{"compound": "TiNb2Pt", "space_group": "P42/mmc", "system": "neutral Ti vacancy, 32-atom cell, from the pure elements", "method": "r2SCAN+SOC", "remark": "doubtful: it includes the strain energy of another functional's geometry", "E_form [eV]": 3.05}